Q: What does GGA-PBEsol give for In₂GaAlSb₃P (space group P1) (remark: doubtful: the gap is so narrow that the bands may be inverted)?
A: The electron effective mass is 0.03 m0.

Q: What does r2SCAN meta-GGA give for Sc₂S₂Se (space group Immm)?
A: The electron effective mass is 0.49 m0.

Task: estimate the r²SCAN+rVV10 result for HfZrSnS₆ (space group Cm).
Answer: electron effective mass 0.58 m0

Q: What does rVV10 give for TiZrSnS₆ (space group Cm)?
A: The electron effective mass is 0.72 m0.